Calculated properties

MoW3S4Te4 (No. 156), -1% biaxial strain parallel to (0001) by rVV10 → lowest zone-centre optic mode frequency (negative when imaginary) 14.46 cm⁻¹
Hf2IClBr4 (No. 6) by HSE06+D3(BJ) → ΔEf -1.6 eV atom⁻¹
CrSbF6 (No. 148) by PBEsol → effective mass of electrons 0.92 m0
PbCu2O3 (P2/m) by HSE06 → mean atomic volume 14 Å³ per atom
AuBaGe3 (No. 107), same cell size and shape as BaIrGe3 by r2SCAN → average nearest-neighbor distance 2.743 angstrom, mean Au-site bond distance (CN = 5) 2.582 angstrom
MoAl2Sr3O9 (No. 164) by PET-MAD-S 1.6+D3(BJ) (machine-learned potential) → mean atomic volume 11 Å³ per atom
Pb2MgSSe2 (No. 36) by PBEsol (remark: doubtful) → mean electronic dielectric constant ε∞ 13.70, polarization-averaged long-wavelength refractive index 3.701
GaHfCo2 (No. 123) by r2SCAN (remark: without LO-TO splitting) → highest-frequency Γ mode without LO–TO splitting 241 cm⁻¹
CuGdOSe (No. 129), +2.25% axial strain in the [100] direction by AM05+U → largest local magnetic moment (spin contribution) 6.865 Bohr magnetons
ZnCaFr2I6 (No. 164) by WC → theoretical energy gap 2.0 eV
Cu2RbCs3AsP (No. 6) by PBEsol (remark: doubtful) → mean electronic dielectric constant ε∞ 7.231, polarization-averaged long-wavelength refractive index 2.689
VTiC (No. 31) by LDA → average DOS within approximately ±0.2 eV of the Fermi level 0.533 states/eV per atom